amorphous AlF3, reaction Al(C2H5)* + F* + C2H6(g) → Al(C2H5)2* + HF(g) at a top Al atom (originally bonded to 5 F), 1.39 nm² cell by rev-vdW-DF2//r2SCAN+rVV10 (remark: not checked against measurements; a state may be metastable; one site of one small amorphous model) => ΔE_rxn for the ligand-uptake step 2.96 eV
amorphous HfO2 with 6.7 F per nm², reaction HfH* + F* + H2(g) → HfH2* + HF(g) at a top Hf atom (originally bonded to 5 F and 1 O), 1.19 nm² cell by ωB97M-V//r2SCAN+rVV10 (remark: not checked against measurements; one patch of a glass that a learned potential made; the surface is metastable, as it has a lower form) => ΔE_rxn for the ligand-uptake step 2.01 eV
β-ZrF4 (100) facet, reaction Zr* + F* + SiH4(g) → ZrH* + SiH3F(g) at a top Zr atom (originally bonded to 6 F), 1.54 nm² surface cell by rev-vdW-DF2//r2SCAN+rVV10 (remark: not checked against measurements) => ΔE_rxn for the ligand-uptake step 1.11 eV
amorphous Al2O3 with an unpassivated surface, reaction Al* + Hacac(g) → Al(acac)* + H* (on O) at a top Al atom (originally bonded to 3 O), 1.11 nm² surface cell by r2SCAN+rVV10 (remark: not checked against measurements; one patch of a glass that a learned potential made) => ΔE_rxn for the ligand-uptake step -3.17 eV
β-ZrF4 (100) facet, reaction ZrH2* + F* + H2(g) → ZrH3* + HF(g) at a top Zr atom (originally bonded to 6 F), 1.54 nm² surface cell by HSE06-D3(BJ)//r2SCAN+rVV10 (remark: not checked against measurements) => ΔE_rxn for the ligand-uptake step 1.98 eV
HfF4(100) with one added HfF4 unit, reaction Hf* + F* + Al(CH3)3(g) → Hf(CH3)* + AlF(CH3)2(g) at the added Hf atom (originally bonded to 6 F), 1.52 nm² cell by ωB97M-V//r2SCAN+rVV10 (remark: not checked against measurements) => ΔE_rxn for the ligand-uptake step 0.18 eV
fluorinated (110) surface of rutile SnO2 bearing 9.3 F atoms per nm², reaction Sn(CH3)* + F* + CH4(g) → Sn(CH3)2* + HF(g) at a top Sn atom (originally bonded to 5 O and 1 F), 1.29 nm² surface cell by HSE06-D3(BJ)//r2SCAN+rVV10 (remark: not checked against measurements; a state may be metastable; sensitive to the slab's thickness) => ΔE_rxn for the ligand-uptake step 3.31 eV
(10-14) surface of MgCl2, reaction Mg* + N2H4(g) → Mg(N2H4)* at a top Mg atom (originally bonded to 5 Cl), 1.56 nm² surface cell by RPBE//r2SCAN+rVV10 (remark: not checked against measurements) => ΔE_rxn for the ligand-uptake step -0.65 eV